Computed values

antiperovskite La3AlN (Pm-3m); DFT-PBEsol; rise of the phonon-limited resistivity with temperature at 300 K 0.36 % per K
rhombohedral Hf$_{2}$CN (R$\bar{3}$m, rhombohedral); DFT-PBEsol; rise of the phonon-limited resistivity with temperature at 300 K 0.46 % per K
InHf$_{2}$C MAX phase; DFT-PBEsol; rise of the phonon-limited resistivity with temperature at 300 K 0.38 % per K
rhombohedral Th$_{2}$CN (R$\bar{3}$m, rhombohedral); DFT-PBEsol; rise of the phonon-limited resistivity with temperature at 300 K 0.41 % per K